HSE06+D3(BJ) predicts that AlCuSe₂ in R3m, rhombohedral (remark: doubtful: it includes the strain energy of another functional's geometry) has an energy relative to the I-42d structure of 111.1 meV/atom. CAM-B3LYP gives CdI2-type SiS2 in P-3m1 (remark: doubtful: it includes the strain energy of another functional's geometry) an energy relative to the I-42d structure of 228.0 meV/atom. revTPSS gives InAgTe₂ in P4̄m2, tetragonal an energy relative to the I-42d structure of 10.08 meV/atom. revPBE0 gives InCuSe₂ in P3m1, trigonal (remark: doubtful: it includes the strain energy of another functional's geometry) an energy relative to the I-42d structure of 76.41 meV/atom.